When NaO3Sb (R-3) is measured, the density is 4.8 g/cm³ (powder, commercial grade, about 95% pure).
Task: estimate the r2SCAN result for brizziite (NaO3Sb).
Answer: mass density 4.94 g/cm3, energy above the convex hull of competing phases -86 meV/atom and E_coh 4.22 eV per atom

Q: What does r2SCAN give for FeNbO6Ra2 (space group No. 166)?
A: The mass density is 8.23 g/cm3, the energy above the convex hull of competing phases is 6 meV/atom and the E_coh is 5.86 eV per atom.

Q: What does r2SCAN give for GaNi (space group No. 191)?
A: The mass density is 7.69 g/cm3, the energy above the convex hull of competing phases is -2 meV/atom, the E_coh is 4.15 eV per atom and the N(EF) is 0.36 per eV per atom.

Task: estimate the r2SCAN result for K3O4V (space group No. 198).
Answer: mass density 2.73 g/cm3, energy above the convex hull of competing phases 17 meV/atom and E_coh 4.68 eV per atom

Task: estimate the r2SCAN result for AlLaNi (space group No. 12).
Answer: mass density 5.95 g/cm3, energy above the convex hull of competing phases -25 meV/atom, E_coh 4.59 eV per atom and N(EF) 0.43 per eV per atom

Q: What does PBEsol give for Pa9Sc (space group No. 129)?
A: The mass density is 14.98 g/cm3 and the N(EF) is 2.41 per eV per atom.

As measured, Cd2GeO4 (olivine, Pnma) has a density of 6.4 g/cm³ (direct density measurement).
Q: What does r2SCAN give for Cd2GeO4 (space group No. 70)?
A: The mass density is 6.46 g/cm3, the energy above the convex hull of competing phases is 7 meV/atom and the E_coh is 4.04 eV per atom.

Q: What does r2SCAN give for Fe2P-type GePt2?
A: The mass density is 16.55 g/cm3, the energy above the convex hull of competing phases is 68 meV/atom, the E_coh is 5.44 eV per atom and the N(EF) is 0.19 per eV per atom.

Task: estimate the r2SCAN result for Al3RuSi2 (space group No. 108).
Answer: mass density 4.26 g/cm3, energy above the convex hull of competing phases 64 meV/atom, E_coh 4.74 eV per atom and N(EF) 0.15 per eV per atom

Q: What does r2SCAN give for BiNi2Y5 (space group No. 140)?
A: The mass density is 6.39 g/cm3, the E_coh is 4.50 eV per atom and the N(EF) is 0.851 per eV per atom.

Task: estimate the r2SCAN+rVV10 result for AcNiSi (space group No. 129).
Answer: mass density 7.98 g/cm3, E_coh 5.14 eV per atom and N(EF) 0.59 per eV per atom

Task: estimate the r2SCAN result for Ga2LaNi (space group No. 63).
Answer: mass density 7.26 g/cm3, E_coh 4.21 eV per atom and N(EF) 0.492 per eV per atom